Simulation summary

r2SCAN+rVV10 run on Li2ThTe3 (C2/m, no. 12) finished: number of 6d electrons per thorium atom in filled states = 2.4, number of 5f electrons per thorium atom in filled states = 0.6, Th 5f-band center vs. VBM (occupied states) = -0.89 eV, number of 5s electrons per tellurium atom in filled states = 1.7, Te 5s-band center vs. VBM (occupied states) = -9.94 eV, number of 5p electrons per tellurium atom in filled states = 4.7
r2SCAN run on Cr2As3 (C2/m) finished: average Bader charge of Cr = 0.93 e, average Bader charge of As = -0.62 e
r2SCAN run on Zr3Cu4Ga4 (Immm, no. 71) finished: ΔHf = -0.48 eV atom⁻¹
r2SCAN run on Cd2OS (Pnma, no. 62) finished: mean Cd Bader volume = 17.7 Å3, mean O Bader volume = 14.8 Å3, mean S Bader volume = 25.4 Å3